The band of the antisymmetric Si-O stretch of O bonded to two Si (one mode per cell) at the reacting site after the step O-H* + SiMe3(OMe) → O-SiMe2(OMe)* + CH4 on α-cristobalite SiO2(101) with a single-silanol density of 4.9 nm⁻² (1.6 nm² surface cell) was studied in DFT (PBEsol) (remark: not checked against measurements; the product may have lower forms), where its integrated IR absorption intensity per cell, polarised along the surface normal equals 320 km/mol.